Computed values

We ran DFT (r2SCAN) on zinc-blende SiC (3C, F-43m) with 6.25% O substitution on the Si sublattice (3.0×10²¹ dopants/cm³) (periodic neutral dopants on C2v sites, pristine r2SCAN cell, no SOC) (remark: not checked against measurements) and found that its valence-band shift ΔEv relative to the undoped crystal, aligned at the host cores is -0.006 eV, its spectral weight retained by the valence band edge is 74 %, its O-projected weight of the valence-band edge is 4.5 %, its exchange splitting of the valence band maximum (minority minus majority spin) is 0.025 eV, its dopant-induced CB edge shift (host-core reference) is 0.404 eV and its CBM spectral weight is 82 %.
When an O atom (of a hydroxyl; neighbours Zn at 2.06 Å (which has 4 O), In at 2.17 Å (6 O), In at 2.36 Å (4 O); H at 0.993 Å; 0.99 Å from the defect) at interstitial H (charge -1; as a hydroxyl; nearest metals In at 2.6 Å, Zn at 2.6 Å, Zn at 2.6 Å, In at 2.7 Å and In at 2.8 Å) in amorphous In-Ga-Zn oxide (In:Ga:Zn = 2:1:2) is calculated with r2SCAN ΔSCF (remark: a learned potential made the glass; it may ionize in a larger cell; metals trap two of the electrons, and in HSE06 such forms are almost never as stable as charge +1; without the cell's charged background, about 0.2 eV higher per unit of positive charge), the O 1s core-level binding energy shift relative to the O average in the defect-free film is 0.86 eV.